Relaxed structures from a DFT study of a Si vacancy near the interface of SiO2 on 4H-SiC(11-20)

They can include metastable forms and reference structures, such as a clean host or a free molecule. Learned potentials proposed many of the starting structures, and made any amorphous part.

A periodic cell (C80H4O57Si105, net moment 2 μB), relaxed in r2SCAN:
246
Lattice="10.6618 0 0 0 10.0772 0 0.455 0.5969 26.1351" pbc="T T T"
C 8.092 2.119 0.523
Si 2.794 0.16 0.622
C 2.806 2.082 0.588
C 6.407 9.523 0.615
Si 8.108 0.216 0.714
Si 4.558 5.19 0.721
C 4.54 7.08 0.657
C 10.038 7.226 0.735
Si 6.332 7.627 0.662
Si 1.001 2.633 0.759
Si 6.318 2.728 0.771
C 0.92 4.531 0.778
C 6.324 4.6 0.82
Si 9.909 5.355 0.787
C 1.077 9.517 0.759
Si 1.164 7.671 0.886
Si 9.008 2.732 2.139
Si 0.115 0.172 2.226
Si 5.437 0.152 2.165
Si 3.683 2.67 2.188
C 3.673 4.554 2.242
C 7.258 7.11 2.222
Si 9.035 7.773 2.233
C 3.664 9.618 2.196
C 9.002 9.66 2.229
C 5.45 2.04 2.261
C 0.107 2.056 2.258
C 9.016 4.623 2.273
Si 1.899 5.162 2.291
Si 7.237 5.226 2.314
Si 3.707 7.714 2.25
C 1.97 7.033 2.371
C 2.784 2.059 3.744
C 8.123 2.089 3.723
C 6.346 9.617 3.728
Si 2.791 0.167 3.751
Si 8.118 0.195 3.762
Si 1.002 2.679 3.795
Si 6.34 2.682 3.788
C 1.006 4.561 3.823
C 6.339 4.573 3.821
Si 4.566 5.199 3.787
Si 9.899 5.213 3.815
C 4.6 7.099 3.776
C 9.904 7.115 3.785
Si 1.025 7.718 3.826
Si 6.368 7.732 3.768
C 1.017 9.609 3.766
Si 0.124 0.166 5.313
Si 5.455 0.166 5.291
C 0.12 2.057 5.329
C 5.455 2.059 5.323
Si 3.675 2.681 5.299
Si 9.008 2.692 5.296
C 3.678 4.572 5.325
C 9.01 4.579 5.345
Si 1.902 5.2 5.348
Si 7.233 5.207 5.349
C 7.242 7.103 5.314
Si 3.689 7.722 5.312
Si 9.014 7.731 5.321
C 3.679 9.611 5.296
C 9.004 9.623 5.303
C 1.911 7.096 5.351
Si 2.79 0.164 6.842
Si 8.119 0.169 6.846
C 2.789 2.059 6.841
C 8.119 2.064 6.839
C 4.574 7.097 6.846
Si 6.349 7.725 6.849
C 6.342 9.614 6.839
Si 1.01 2.681 6.87
Si 6.342 2.684 6.867
C 1.014 4.57 6.885
C 6.346 4.574 6.886
Si 4.569 5.202 6.866
Si 9.901 5.205 6.883
C 9.903 7.101 6.86
Si 1.018 7.722 6.875
C 1.011 9.611 6.855
C 5.453 2.063 8.41
C 10.784 2.058 8.413
Si 3.675 2.681 8.387
Si 9.008 2.685 8.387
C 3.683 4.569 8.404
C 9.015 4.573 8.426
Si 1.904 5.199 8.423
Si 7.239 5.205 8.425
C 1.907 7.096 8.407
C 7.238 7.101 8.386
Si 3.683 7.719 8.381
Si 9.014 7.72 8.397
C 3.675 9.609 8.383
C 9.005 9.609 8.386
Si 5.451 10.245 8.387
Si 10.782 10.241 8.398
C 2.786 2.051 9.917
C 8.117 2.053 9.913
Si 4.578 5.198 9.942
C 4.576 7.092 9.906
C 9.911 7.09 9.93
Si 1.017 7.717 9.941
Si 6.351 7.727 9.917
C 1.004 9.61 9.939
C 6.333 9.62 9.93
Si 2.78 10.236 9.924
Si 8.117 10.234 9.925
Si 1.009 2.677 9.964
Si 6.345 2.688 9.958
C 1.019 4.563 9.969
C 6.359 4.575 9.979
Si 9.908 5.199 9.981
Si 8.997 2.683 11.441
C 7.265 7.107 11.436
Si 3.677 7.708 11.428
C 5.453 2.095 11.521
C 10.773 2.063 11.526
Si 3.669 2.672 11.451
C 3.686 4.553 11.473
C 9.03 4.564 11.535
Si 1.911 5.191 11.509
Si 7.271 5.221 11.515
C 1.906 7.085 11.471
Si 9.043 7.697 11.475
C 3.666 9.599 11.462
C 9.001 9.594 11.463
Si 10.772 10.238 11.485
Si 5.432 10.262 11.473
C 2.756 2.006 12.935
C 8.064 2.014 12.93
C 4.618 7.035 12.891
Si 6.344 7.732 12.928
Si 4.586 5.166 13.002
C 9.918 7.035 13.028
Si 1.038 7.697 13.025
C 0.978 9.583 13.022
C 6.287 9.616 12.997
Si 2.754 10.208 13.004
Si 8.063 10.204 12.979
Si 1.043 2.69 13.08
Si 6.354 2.729 13.097
C 1.117 4.578 13.107
C 6.415 4.682 13.134
Si 9.937 5.076 13.215
Si 9.068 2.766 14.226
C 6.917 5.487 14.365
C 7.174 7.002 14.449
Si 3.841 7.672 14.397
Si 3.587 2.577 14.459
C 2.068 7.189 14.53
Si 8.954 7.635 14.497
C 3.718 9.513 14.499
C 8.93 9.505 14.467
Si 10.661 10.156 14.521
C 5.388 2.032 14.611
C 10.734 1.971 14.585
C 3.76 4.481 14.591
Si 2.054 5.302 14.623
Si 5.455 10.198 14.601
H 8.444 9.886 15.374
O 6.482 5.054 15.595
H 2.881 2.088 15.659
O 8.388 2.621 15.72
O 4.713 7.216 15.743
Si 10.181 5.426 15.779
O 9.694 6.981 15.847
O 6.211 9.384 15.825
O 3.041 9.472 15.817
O 5.504 2.702 15.919
Si 5.059 4.302 15.935
O 1.109 5.066 15.938
O 0.535 9.424 15.879
O 10.921 2.416 15.986
Si 6.263 7.732 15.963
Si 1.777 8.386 15.961
Si 9.57 2.935 16.807
O 9.534 4.554 16.984
O 1.679 7.566 17.338
O 4.572 4.692 17.41
O 6.925 7.399 17.413
O 9.395 2.255 18.226
Si 1.757 7.774 18.933
Si 7.185 8.056 18.887
O 8.626 8.813 18.918
Si 4.64 4.306 18.971
O 5.895 9.005 19.128
O 3.976 2.877 19.239
O 3.318 8.084 19.201
O 0.644 8.882 19.319
O 6.19 4.27 19.401
O 3.844 10.48 19.587
Si 9.289 2.162 19.834
O 1.453 6.451 19.821
Si 4.448 9.032 19.841
O 3.842 5.379 19.858
Si 9.846 9.211 19.929
O 7.235 7.03 20.129
Si 3.341 1.767 20.203
O 1.738 1.938 20.212
O 9.751 0.697 20.25
O 7.775 2.405 20.314
O 10.225 3.23 20.605
Si 6.898 3.682 20.733
Si 2.539 5.69 20.762
Si 1.022 2.964 21.24
O 1.841 4.355 21.325
O 7.777 4.855 21.387
O 9.723 8.501 21.367
O 4.613 8.652 21.403
Si 7.215 6.349 21.597
O 3.727 1.814 21.77
O 5.793 3.294 21.818
O 3.061 6.59 22.009
O 5.701 6.381 22.179
Si 4.436 7.373 22.381
Si 4.984 2.214 22.682
O 0.986 2.329 22.742
O 8.164 7.022 22.715
Si 9.004 8.395 22.801
O 5.886 0.926 22.982
O 7.982 9.594 23.131
Si 7.176 0.671 23.924
O 8.059 2.035 23.932
O 4.407 7.901 23.905
O 10.148 8.313 23.949
O 10.025 3.777 24.039
O 4.502 2.869 24.062
Si 0.845 3.14 24.138
O 2.212 4.027 24.325
O 7.578 4.568 24.438
Si 8.632 3.31 24.748
Si 3.616 3.668 25.128
Si 3.955 8.352 25.378
Si 10.299 8.987 25.403
O 6.463 10.472 25.382
O 4.305 5.093 25.533
Si 7.756 5.797 25.512
O 7.439 7.42 25.464
O 0.964 9.96 25.531
O 3.862 9.991 25.482
O 9.142 10.119 25.527
O 0.753 2.456 25.613
H 6.002 2.886 25.743
O 9.366 5.648 25.686
O 2.466 7.744 25.702
H 1.901 5.529 26.044

A periodic cell (C80H4O57Si105, charge -2), relaxed in r2SCAN:
246
Lattice="10.6618 0 0 0 10.0772 0 0.455 0.5969 26.1351" pbc="T T T"
C 8.09 2.102 0.519
Si 2.793 0.143 0.628
C 2.811 2.067 0.575
C 6.401 9.506 0.611
Si 8.101 0.199 0.719
Si 4.559 5.175 0.726
C 4.537 7.064 0.665
C 10.036 7.21 0.745
Si 6.329 7.61 0.669
Si 1.003 2.617 0.754
Si 6.315 2.711 0.767
C 0.917 4.516 0.778
C 6.325 4.583 0.811
Si 9.906 5.339 0.791
C 1.077 9.502 0.769
Si 1.163 7.656 0.899
Si 9.003 2.714 2.143
Si 5.431 0.133 2.17
Si 0.109 0.155 2.236
C 0.102 2.039 2.249
Si 3.679 2.652 2.188
C 3.668 4.536 2.237
C 7.252 7.092 2.225
Si 9.029 7.755 2.246
C 3.658 9.601 2.199
C 8.994 9.643 2.233
C 5.445 2.022 2.251
C 9.01 4.606 2.267
Si 1.893 5.143 2.296
Si 7.231 5.207 2.312
Si 3.703 7.696 2.263
C 1.966 7.014 2.378
C 2.773 2.04 3.736
C 8.114 2.069 3.719
C 6.337 9.597 3.728
Si 2.781 0.147 3.761
Si 8.108 0.175 3.773
Si 0.991 2.66 3.799
Si 6.33 2.662 3.788
C 0.996 4.542 3.817
C 6.329 4.553 3.806
Si 4.557 5.179 3.791
Si 9.889 5.193 3.817
C 4.591 7.08 3.782
C 9.894 7.096 3.79
Si 1.016 7.699 3.839
Si 6.36 7.712 3.78
C 1.007 9.59 3.77
Si 0.11 0.145 5.327
Si 5.442 0.144 5.303
C 0.106 2.036 5.323
C 5.441 2.037 5.311
Si 3.661 2.66 5.305
Si 8.993 2.671 5.307
C 3.663 4.551 5.314
C 8.996 4.558 5.331
Si 7.218 5.184 5.344
C 7.229 7.082 5.318
Si 3.676 7.7 5.329
Si 9.001 7.71 5.338
C 3.665 9.59 5.298
C 8.99 9.602 5.307
Si 1.889 5.178 5.353
C 1.897 7.076 5.356
C 2.77 2.036 6.837
C 8.101 2.041 6.84
C 6.325 9.589 6.842
Si 0.991 2.66 6.88
Si 6.323 2.662 6.867
C 0.997 4.549 6.872
C 6.328 4.551 6.852
Si 4.553 5.178 6.866
Si 9.883 5.182 6.882
C 4.557 7.075 6.853
C 9.886 7.08 6.866
Si 1.001 7.7 6.893
Si 6.334 7.7 6.872
C 0.994 9.59 6.859
Si 2.773 10.219 6.859
Si 8.101 10.224 6.865
C 5.433 2.033 8.389
C 10.761 2.036 8.409
Si 3.655 2.658 8.399
Si 8.984 2.662 8.411
C 3.661 4.546 8.383
C 8.992 4.549 8.393
Si 1.884 5.176 8.427
Si 7.217 5.175 8.407
C 1.886 7.075 8.414
C 7.218 7.073 8.398
Si 3.665 7.695 8.407
Si 8.991 7.698 8.421
C 3.654 9.585 8.389
C 8.983 9.588 8.394
Si 5.433 10.216 8.409
Si 10.759 10.221 8.417
C 2.754 2.029 9.919
C 8.096 2.029 9.936
C 0.985 4.547 9.943
C 6.344 4.551 9.909
Si 4.567 5.167 9.934
C 4.554 7.069 9.923
C 9.878 7.07 9.946
C 0.975 9.591 9.947
C 6.315 9.574 9.94
Si 2.755 10.217 9.944
Si 0.981 2.663 9.978
Si 6.317 2.662 9.953
Si 9.872 5.169 9.958
Si 0.987 7.697 9.964
Si 6.335 7.687 9.965
Si 8.091 10.213 9.955
C 3.639 4.539 11.418
C 5.41 1.999 11.456
C 10.759 2.05 11.531
Si 3.651 2.661 11.463
Si 8.976 2.659 11.507
C 9.006 4.535 11.472
Si 1.897 5.172 11.49
Si 7.212 5.155 11.535
C 1.877 7.071 11.479
C 7.234 7.069 11.495
Si 3.65 7.691 11.462
Si 9.002 7.684 11.517
C 3.628 9.579 11.473
C 8.97 9.579 11.482
Si 5.405 10.204 11.495
Si 10.742 10.23 11.51
C 6.256 4.504 12.882
Si 4.591 5.133 12.942
C 4.577 7.024 12.931
C 2.748 2.047 12.989
C 8.053 1.999 13.017
Si 6.311 2.721 12.985
Si 9.918 5.149 13.036
C 9.889 7.045 13.05
Si 6.315 7.633 13.045
Si 1.004 7.709 13.041
C 0.957 9.584 13.034
Si 2.728 10.244 13.02
Si 8.032 10.175 13.03
Si 0.999 2.697 13.117
C 1.098 4.6 13.061
C 6.256 9.577 13.058
Si 3.806 7.722 14.426
Si 3.61 2.702 14.514
Si 8.942 2.742 14.472
C 9.193 4.495 14.506
C 2.033 7.232 14.55
C 8.884 9.395 14.498
C 3.696 9.581 14.502
Si 10.6 10.125 14.537
C 10.685 1.922 14.592
C 5.407 2.165 14.567
C 3.76 4.595 14.564
Si 2.004 5.338 14.62
Si 8.906 7.482 14.626
Si 5.428 10.317 14.639
C 7.036 7.047 14.758
O 6.579 5.762 15.412
H 8.416 9.826 15.392
O 5.862 3.086 15.637
H 2.933 2.228 15.738
Si 5.335 4.681 15.662
O 2.938 9.586 15.773
O 1.041 5.054 15.899
Si 10.041 5.189 15.904
O 9.698 6.818 15.93
O 4.603 7.413 15.865
O 0.447 9.399 15.919
O 8.476 2.233 16.004
O 0.361 2.312 15.993
Si 1.736 8.431 15.955
O 6.111 9.589 15.959
Si 6.151 7.947 16.106
Si 9.72 2.72 16.933
O 4.869 4.85 17.25
O 9.678 4.324 17.266
O 1.73 7.666 17.374
O 6.84 7.603 17.549
O 9.722 1.974 18.357
Si 4.727 4.388 18.769
O 4.045 2.934 18.994
Si 1.8 7.869 18.951
Si 7.213 8.236 18.983
O 8.668 8.968 19.006
O 3.372 8.144 19.267
O 5.956 9.204 19.312
O 6.202 4.331 19.422
O 0.7 8.982 19.398
O 3.816 0.473 19.581
O 3.83 5.383 19.686
O 1.478 6.532 19.817
Si 9.399 2.135 19.913
Si 4.462 9.138 19.909
Si 9.902 9.275 20.03
Si 3.411 1.918 20.06
O 1.808 2.075 20.144
O 7.855 2.477 20.213
O 7.288 7.17 20.191
O 9.782 0.714 20.559
O 10.265 3.267 20.682
Si 6.988 3.741 20.689
Si 2.597 5.729 20.669
Si 1.096 3.036 21.23
O 1.893 4.431 21.313
O 7.866 4.934 21.317
O 9.76 8.433 21.401
O 4.598 8.746 21.478
O 3.855 2.04 21.614
Si 7.264 6.396 21.599
O 6.01 3.34 21.895
O 3.141 6.595 21.935
O 5.741 6.426 22.162
Si 4.468 7.405 22.373
Si 5.061 2.293 22.636
O 1.09 2.364 22.724
O 8.181 7.009 22.78
Si 9.021 8.382 22.824
O 5.875 0.947 22.971
O 7.981 9.58 23.129
Si 7.164 0.66 23.911
O 8.064 2.012 23.934
O 4.406 7.864 23.921
O 4.498 2.895 24.016
O 10.033 3.742 24.02
O 10.164 8.31 23.971
Si 0.869 3.142 24.126
O 2.215 4.053 24.343
O 7.591 4.549 24.433
Si 8.641 3.288 24.745
Si 3.626 3.664 25.117
Si 3.953 8.331 25.388
Si 10.3 8.977 25.425
O 6.458 10.453 25.371
O 4.315 5.086 25.53
Si 7.761 5.781 25.506
O 7.44 7.404 25.471
O 0.964 9.949 25.542
O 3.857 9.97 25.486
O 9.142 10.104 25.535
O 0.768 2.445 25.595
H 6.003 2.874 25.732
O 9.373 5.634 25.677
O 2.46 7.729 25.709
H 1.898 5.516 26.046

A periodic cell (C80H4O57Si105, net moment 2 μB), relaxed in r2SCAN:
246
Lattice="10.6618 0 0 0 10.0772 0 0.455 0.5969 26.1351" pbc="T T T"
C 8.092 2.108 0.518
Si 2.793 0.151 0.623
C 2.811 2.075 0.578
C 6.402 9.512 0.608
Si 8.102 0.206 0.713
Si 4.562 5.182 0.72
C 4.539 7.071 0.663
C 10.037 7.216 0.745
Si 6.331 7.616 0.664
Si 1.004 2.625 0.752
Si 6.317 2.717 0.762
C 0.919 4.523 0.779
C 6.327 4.588 0.811
Si 9.909 5.345 0.784
C 1.078 9.509 0.768
Si 1.165 7.662 0.893
Si 9.005 2.72 2.135
Si 5.431 0.14 2.162
Si 0.109 0.162 2.23
Si 3.681 2.66 2.182
C 3.67 4.543 2.238
C 7.252 7.099 2.226
Si 9.029 7.762 2.239
C 3.659 9.608 2.2
C 8.995 9.649 2.232
C 0.104 2.046 2.251
C 5.447 2.029 2.252
C 9.011 4.612 2.267
Si 1.895 5.151 2.29
Si 7.233 5.214 2.307
Si 3.703 7.703 2.255
C 1.967 7.022 2.378
C 2.775 2.047 3.739
C 8.116 2.076 3.721
C 6.337 9.604 3.729
Si 2.782 0.155 3.753
Si 8.108 0.182 3.764
Si 0.993 2.667 3.792
Si 6.332 2.669 3.781
C 0.998 4.549 3.819
C 6.33 4.56 3.81
Si 4.558 5.186 3.783
Si 9.891 5.2 3.809
C 4.591 7.087 3.783
C 9.894 7.103 3.791
Si 1.016 7.706 3.831
Si 6.359 7.72 3.772
C 1.007 9.597 3.771
Si 0.111 0.152 5.317
Si 5.442 0.151 5.292
C 0.108 2.043 5.327
C 5.442 2.044 5.313
Si 3.663 2.667 5.296
Si 8.996 2.678 5.296
C 3.665 4.558 5.318
C 8.997 4.565 5.333
Si 1.89 5.186 5.344
Si 7.22 5.192 5.335
C 7.229 7.089 5.321
Si 3.676 7.708 5.319
Si 9.001 7.718 5.327
C 3.665 9.598 5.301
C 8.991 9.61 5.309
C 1.898 7.083 5.358
C 2.772 2.043 6.842
C 8.103 2.048 6.843
C 6.325 9.597 6.844
Si 2.773 10.226 6.848
Si 0.994 2.667 6.87
Si 6.325 2.667 6.854
C 0.998 4.556 6.877
C 6.328 4.557 6.861
Si 4.553 5.186 6.856
Si 9.886 5.19 6.868
C 4.557 7.083 6.857
C 9.886 7.088 6.869
Si 1.002 7.709 6.883
Si 6.332 7.709 6.859
C 0.994 9.597 6.863
Si 8.102 10.231 6.852
C 5.435 2.04 8.391
C 10.763 2.044 8.415
Si 3.655 2.664 8.389
Si 8.988 2.667 8.396
C 3.663 4.553 8.39
C 8.994 4.556 8.396
Si 1.886 5.185 8.414
Si 7.22 5.186 8.391
C 1.886 7.082 8.419
C 7.218 7.081 8.403
Si 3.663 7.705 8.395
Si 8.992 7.707 8.408
C 3.654 9.593 8.393
C 8.983 9.596 8.397
Si 5.433 10.222 8.393
Si 10.761 10.227 8.406
C 2.756 2.036 9.926
C 8.098 2.037 9.941
Si 6.319 2.66 9.933
C 6.336 4.554 9.918
Si 4.557 5.181 9.923
Si 9.884 5.181 9.932
C 4.551 7.078 9.929
C 9.88 7.078 9.949
Si 6.33 7.7 9.947
C 6.314 9.584 9.943
Si 2.755 10.222 9.935
Si 8.093 10.218 9.941
Si 0.984 2.666 9.966
C 0.993 4.553 9.951
Si 0.99 7.706 9.954
C 0.976 9.598 9.952
C 3.647 4.541 11.435
C 5.407 2.01 11.452
C 10.76 2.056 11.54
Si 3.64 2.657 11.46
Si 8.982 2.656 11.49
C 9.013 4.544 11.466
Si 1.893 5.183 11.484
Si 7.247 5.191 11.46
C 1.874 7.078 11.49
C 7.235 7.083 11.499
Si 3.648 7.7 11.455
Si 9.007 7.701 11.501
C 3.627 9.587 11.482
C 8.972 9.587 11.484
Si 5.402 10.204 11.482
Si 10.748 10.232 11.502
C 6.225 4.457 12.785
C 4.579 7.032 12.939
C 2.75 2.047 13.001
C 8.051 1.991 13.019
Si 6.3 2.639 12.981
Si 4.54 5.163 12.96
Si 9.944 5.185 12.973
Si 1.014 7.718 13.048
Si 6.308 7.672 13.033
C 0.957 9.591 13.041
Si 2.733 10.24 13.028
Si 8.033 10.161 13.02
Si 1.003 2.688 13.111
C 1.092 4.597 13.082
C 9.883 7.057 13.058
C 6.252 9.595 13.057
Si 3.812 7.72 14.443
Si 3.602 2.695 14.527
Si 8.929 2.651 14.486
C 9.289 4.44 14.492
C 8.881 9.409 14.506
C 3.698 9.576 14.521
Si 10.607 10.119 14.54
C 10.688 1.94 14.607
C 5.404 2.166 14.575
C 3.758 4.592 14.582
Si 2.006 5.35 14.633
C 2.035 7.232 14.565
Si 8.898 7.514 14.621
C 7.031 7.037 14.728
Si 5.427 10.308 14.652
O 6.602 5.634 15.144
H 8.411 9.834 15.402
O 5.894 3.112 15.604
Si 5.311 4.686 15.702
H 2.932 2.231 15.759
O 2.957 9.569 15.8
O 1.035 5.034 15.906
O 9.646 6.788 15.923
O 4.64 7.364 15.857
O 0.454 9.402 15.916
O 6.133 9.571 15.949
O 8.46 2.225 16.016
O 0.344 2.321 16.006
Si 10.069 5.204 15.972
Si 1.743 8.43 15.987
Si 6.172 7.939 16.12
Si 9.704 2.692 16.973
O 9.641 4.31 17.265
O 4.916 4.88 17.271
O 1.704 7.639 17.378
O 6.884 7.55 17.523
O 9.707 1.957 18.378
Si 4.742 4.402 18.807
O 4.015 2.969 18.983
Si 1.79 7.865 18.968
Si 7.223 8.197 18.985
O 8.668 8.945 18.993
O 3.354 8.18 19.238
O 5.949 9.151 19.248
O 6.222 4.307 19.424
O 0.682 8.972 19.384
O 3.888 0.501 19.549
O 3.86 5.429 19.688
O 1.487 6.519 19.816
Si 4.47 9.14 19.892
Si 9.4 2.117 19.954
Si 9.891 9.251 20.041
Si 3.421 1.92 20.056
O 1.815 2.042 20.14
O 7.858 2.465 20.233
O 7.293 7.137 20.186
O 9.777 0.689 20.57
O 10.286 3.253 20.679
Si 6.995 3.731 20.716
Si 2.612 5.729 20.68
Si 1.119 3.015 21.233
O 1.93 4.406 21.285
O 7.875 4.925 21.33
O 9.749 8.402 21.399
O 4.612 8.739 21.452
O 3.86 2.043 21.607
Si 7.265 6.384 21.614
O 6.002 3.343 21.905
O 3.138 6.606 21.938
O 5.737 6.42 22.156
Si 4.473 7.411 22.372
Si 5.058 2.287 22.644
O 1.103 2.359 22.727
O 8.172 7.007 22.793
Si 9.018 8.376 22.833
O 5.875 0.941 22.966
O 7.984 9.582 23.122
Si 7.165 0.659 23.908
O 8.06 2.015 23.931
O 4.413 7.883 23.913
O 4.492 2.889 24.02
O 10.034 3.738 24.01
O 10.168 8.311 23.97
Si 0.87 3.142 24.127
O 2.213 4.058 24.344
O 7.59 4.552 24.432
Si 8.641 3.291 24.737
Si 3.624 3.67 25.116
Si 3.955 8.341 25.382
Si 10.303 8.983 25.421
O 6.459 10.453 25.37
O 4.317 5.09 25.529
Si 7.764 5.785 25.502
O 7.445 7.409 25.473
O 0.966 9.955 25.542
O 3.86 9.98 25.486
O 9.143 10.109 25.532
O 0.766 2.45 25.599
H 6 2.874 25.733
O 9.376 5.634 25.675
O 2.465 7.735 25.708
H 1.9 5.522 26.046

A periodic cell (C80H4O57Si105, charge +2), relaxed in r2SCAN:
246
Lattice="10.6618 0 0 0 10.0772 0 0.455 0.5969 26.1351" pbc="T T T"
C 8.107 2.128 0.523
Si 2.809 0.174 0.626
C 2.823 2.093 0.594
C 4.555 7.091 0.633
C 6.424 9.532 0.622
Si 8.126 0.226 0.712
Si 4.575 5.198 0.705
C 10.054 7.235 0.728
Si 6.35 7.636 0.655
Si 1.021 2.647 0.775
Si 6.334 2.738 0.772
C 0.942 4.542 0.782
C 6.343 4.61 0.818
Si 9.93 5.364 0.781
C 1.093 9.526 0.761
Si 1.18 7.681 0.881
Si 9.029 2.742 2.139
Si 0.135 0.183 2.229
Si 5.458 0.162 2.169
Si 3.706 2.682 2.189
C 3.696 4.566 2.238
C 7.276 7.121 2.221
Si 3.727 7.724 2.239
Si 9.054 7.783 2.227
C 3.685 9.629 2.2
C 9.022 9.671 2.232
C 0.128 2.067 2.273
C 5.471 2.05 2.267
C 9.037 4.634 2.271
Si 1.922 5.174 2.288
Si 7.258 5.237 2.309
C 1.991 7.045 2.368
C 8.148 2.099 3.732
C 6.37 9.627 3.738
Si 2.815 0.178 3.753
Si 8.141 0.206 3.763
C 2.81 2.071 3.753
Si 1.027 2.691 3.8
Si 6.366 2.693 3.79
C 1.031 4.572 3.826
C 6.363 4.583 3.824
Si 4.592 5.211 3.779
Si 9.924 5.224 3.805
C 4.622 7.111 3.773
C 9.927 7.126 3.785
Si 1.048 7.73 3.822
Si 6.391 7.743 3.763
C 1.041 9.62 3.775
Si 0.151 0.177 5.317
Si 5.482 0.177 5.295
C 0.149 2.068 5.343
C 5.484 2.07 5.336
Si 3.705 2.693 5.3
Si 9.037 2.702 5.297
C 3.707 4.583 5.327
C 9.037 4.589 5.341
Si 1.932 5.212 5.34
Si 7.261 5.218 5.341
C 7.268 7.115 5.317
Si 3.715 7.734 5.306
Si 9.04 7.743 5.317
C 3.706 9.622 5.307
C 9.031 9.634 5.315
C 1.937 7.108 5.355
Si 2.82 0.175 6.848
Si 6.378 7.737 6.844
Si 8.149 0.18 6.852
C 2.822 2.07 6.856
C 8.152 2.074 6.857
Si 1.044 2.693 6.873
Si 6.375 2.695 6.869
C 1.047 4.581 6.888
C 6.378 4.584 6.891
Si 4.602 5.214 6.856
Si 9.934 5.216 6.863
C 4.603 7.109 6.852
C 9.933 7.113 6.866
Si 1.048 7.734 6.872
C 1.042 9.623 6.872
C 6.371 9.626 6.855
C 0.158 2.069 8.434
C 5.49 2.075 8.431
Si 3.712 2.691 8.389
Si 9.044 2.693 8.394
C 3.72 4.58 8.409
C 9.052 4.583 8.41
Si 1.944 5.212 8.409
Si 7.278 5.217 8.411
C 1.941 7.108 8.417
C 7.271 7.112 8.394
Si 3.715 7.732 8.378
Si 9.047 7.735 8.393
C 3.708 9.62 8.405
C 9.038 9.621 8.409
Si 0.154 10.252 8.408
Si 5.485 10.257 8.394
C 2.829 2.061 9.94
C 8.153 2.056 9.947
Si 4.623 5.21 9.925
Si 9.951 5.212 9.928
C 4.612 7.103 9.918
C 9.947 7.106 9.943
Si 1.053 7.732 9.939
Si 6.384 7.743 9.908
Si 2.818 10.246 9.939
Si 8.152 10.242 9.942
Si 1.05 2.686 9.97
Si 6.385 2.695 9.967
C 1.066 4.574 9.968
C 6.399 4.586 9.988
C 1.039 9.623 9.971
C 6.366 9.631 9.957
C 7.306 7.124 11.442
Si 3.718 7.722 11.428
Si 3.715 2.668 11.462
Si 9.033 2.683 11.46
C 3.752 4.555 11.477
C 9.07 4.566 11.458
Si 1.966 5.205 11.485
Si 7.323 5.247 11.486
C 1.946 7.1 11.487
Si 9.078 7.717 11.477
C 3.705 9.607 11.502
C 9.033 9.617 11.513
Si 5.476 10.268 11.496
Si 10.808 10.252 11.51
C 5.507 2.104 11.559
C 10.81 2.075 11.556
C 4.661 7.045 12.911
Si 6.396 7.75 12.916
C 2.792 1.997 12.956
Si 9.984 5.059 13.023
Si 4.616 5.18 12.994
C 9.958 6.998 13.043
Si 1.068 7.709 13.025
C 6.336 9.631 13.046
Si 2.781 10.202 13.039
Si 8.122 10.242 13.049
C 8.152 2.1 13.065
Si 1.082 2.684 13.098
Si 6.4 2.715 13.137
C 1.16 4.579 13.074
C 0.996 9.6 13.084
C 6.504 4.71 13.176
Si 9.165 3.046 14.303
C 6.815 5.526 14.38
Si 3.883 7.666 14.419
Si 3.624 2.556 14.463
Si 2.1 5.282 14.549
C 7.217 6.96 14.468
C 2.098 7.171 14.54
Si 9.031 7.575 14.518
C 8.972 9.467 14.529
C 5.427 2.025 14.644
C 3.803 4.466 14.563
C 3.74 9.497 14.563
Si 5.488 10.188 14.649
Si 10.676 10.204 14.592
C 10.747 2.061 14.681
H 8.478 9.818 15.444
O 6.439 5.092 15.556
H 2.94 2.101 15.692
O 8.627 3.319 15.837
O 9.798 6.865 15.823
O 4.754 7.195 15.757
O 5.573 2.712 15.941
O 1.255 5.025 15.906
Si 1.762 8.354 15.933
O 0.554 9.413 15.95
O 3.052 9.396 15.911
O 6.254 9.355 15.856
Si 5.024 4.269 15.961
Si 6.299 7.713 16.004
O 0.377 2.525 16.059
Si 10.842 5.958 16.64
Si 9.836 3.271 16.946
O 1.239 7.234 17.299
O 4.534 4.692 17.412
O 6.976 7.316 17.413
O 10.11 4.824 17.515
O 9.442 2.438 18.235
Si 7.081 8.021 18.896
O 3.075 8.128 18.88
O 8.449 8.894 18.924
Si 4.571 4.313 18.995
Si 1.541 7.691 18.967
O 5.69 8.841 18.984
O 0.432 8.807 19.192
O 3.902 2.886 19.251
O 6.117 4.312 19.416
O 3.748 10.46 19.474
Si 4.246 8.967 19.682
Si 9.265 2.231 19.832
O 3.734 5.423 19.805
O 1.353 6.427 19.924
Si 9.695 9.248 19.914
O 7.197 7.039 20.149
O 9.708 0.737 20.16
Si 3.291 1.727 20.188
O 1.685 1.879 20.233
O 7.735 2.45 20.258
O 10.195 3.221 20.697
Si 6.842 3.697 20.737
Si 2.486 5.631 20.823
O 4.339 8.535 21.226
Si 0.994 2.891 21.296
O 1.842 4.269 21.33
O 9.661 8.545 21.349
O 7.718 4.864 21.4
Si 7.178 6.362 21.627
O 3.729 1.719 21.735
O 5.729 3.275 21.793
O 3.005 6.493 22.079
O 5.655 6.434 22.169
Si 4.349 7.368 22.362
Si 4.954 2.175 22.674
O 8.155 7.03 22.714
O 1 2.267 22.791
Si 8.987 8.409 22.816
O 5.88 0.908 22.977
O 7.966 9.602 23.139
O 4.36 7.987 23.843
Si 7.168 0.683 23.936
O 8.043 2.05 23.925
O 10.157 8.334 23.932
O 4.47 2.844 24.042
O 10.034 3.759 24.028
Si 0.849 3.122 24.167
O 2.21 4.021 24.331
O 7.593 4.582 24.432
Si 8.637 3.316 24.745
Si 3.622 3.666 25.127
Si 3.959 8.38 25.359
Si 10.314 9.001 25.397
O 6.466 10.485 25.394
O 4.325 5.09 25.517
Si 7.78 5.804 25.512
O 7.466 7.429 25.461
O 0.978 9.974 25.532
O 3.873 10.015 25.48
O 9.154 10.13 25.521
O 0.753 2.462 25.647
H 6.011 2.898 25.745
O 9.39 5.647 25.679
O 2.479 7.757 25.694
H 1.924 5.535 26.045
